Simulation summary

| compound | system | method | remark | result |
|---|---|---|---|---|
| Ta at the (21-31) twin boundary in hcp Ru | one solute atom per 0.93 nm² | DFT (PBEsol) | only its sign in r2SCAN was checked against measurements | Rice-Wang change in work of separation per solute atom, solute at its most stable site on either fracture surface (negative if embrittling) -0.04 eV |
| hexagonal gallium(III) nitride | Ru-on-Ga substitution (RuGa), net spin 0 μB at charge +1 and 1 μB at charge 0 | HSE06 hybrid DFT | - | mass-weighted atomic displacement between the relaxed +1 and 0 charge states 1.52 amu^½ Å; maximum atomic displacement between charge states +1 and 0 0.14 Å |
| a-InGaZnO4 at a low density of 5.53 g/cm³ | O atom (bonded to 3 In and 1 Ga; 3.91 Å from the defect) at interstitial H (charge +1; as a hydroxyl; nearest metals Zn at 2.5 Å, Ga at 2.7 Å, In at 2.8 Å, Zn at 2.9 Å and Zn at 3.0 Å) | HSE06 on r²SCAN geometries | such values missed their lab check; a learned potential made the glass | ¹⁷O quadrupolar coupling constant C_Q -1.77 MHz |
| NH3* dissociation to NH2* + H* on N(CH3)2/Mo(110) with 4.5 N(CH3)2 species/nm² | 1.12 nm² cell | harmonic transition-state theory on RPBE//rev-vdW-DF2 | the barrier may be too high, as the path starts above the reactants' lowest state; the layer rearranges into a higher form than its reference, and a lower one may exist; any barrier to entering the layer is left out | log10(s_r) at 300 °C, with s_r the reactive sticking coefficient without blocking by the layer -12.3 |
| α-cristobalite SiO2(101) with 4.9 F per nm² | recoil ejection of O from the surface, kick along the outward normal to the O atom, which has 2 O-Si bonds to the surface and lies 1.42 Å below the highest atom, 1.63 nm² cell at 0 K | r²SCAN molecular dynamics | not checked against measurements; from the kinematics of one elastic head-on hit from behind, so not a sputtering threshold | minimum He ion energy needed to transfer the threshold recoil energy 18.1 eV; minimum Ne ion energy needed to transfer the threshold recoil energy 11.8 eV; minimum Ar ion energy needed to transfer the threshold recoil energy 14.2 eV; minimum Kr ion energy needed to transfer the threshold recoil energy 21.6 eV; minimum Xe ion energy needed to transfer the threshold recoil energy 30.0 eV; lowest primary electron energy able to impart the threshold recoil 78.6 keV |
| wz-GaN:Mg,Si with 8.33% Mg and 8.33% Si as percentages of all cation sites | (0001) film at 0% biaxial strain, one quasi-random Ga40Mg4Si4N48 cell | r²SCAN+rVV10 | not checked against measurements | longitudinal wave velocity along the c axis at constant electric displacement 8.28 km s⁻¹ |
| initially bare monoclinic HfO2(-111), after replacing 1.5 O per nm² by 2 Br each | 1.31 nm² cell | r²SCAN+rVV10 | - | mean net atomic charge (Bader) before modification, surface Hf that gains 1 added Br neighbours 2.69 e; average Bader charge on surface Hf atoms with 1 added Br, after surface modification 2.67 e; average initial length of the Hf–O back bonds left unbroken by the modification, for surface Hf atoms that bond to 1 added Br 2.153 Å; avg. Hf-O back bond length, modified surface, intact bonds, surface Hf with 1 added Br 2.139 Å |
| clean copper (111) surface | ordered monolayer of the carboxylic acid C9H18O2 (R-COOH → RCOO* + ½ H2, R = octyl) | optB88-vdW on rev-vdW-DF2 geometries | not checked against measurements; a small difference, which magnifies errors | differential reaction energy per molecule from 3.64 to 4.55 molecules/nm² (negative = favorable) -1.8 eV; differential reaction energy per molecule from 4.55 to 5.21 molecules/nm² (negative = favorable) -1.4 eV |